Simulation summary

formula, symmetry, method, result
Fe₂₄AsS₂₃, P4mm, r2SCAN, V/N 20 Å³ per atom
Al₂Te₂S, Cc, r²SCAN+rVV10, formation energy from the elements -0.8 eV/atom